Computed values

Sr8AuN4 (R-3m) by PET-OMAD-S (machine-learned potential) => ΔE_f -0.63 eV/atom
InGaCdO4 (R3m), on the lattice of InGaZnO4 by GGA-PBEsol (remark: doubtful) => hole effective mass (harmonic mean over directions) 1.194 m_0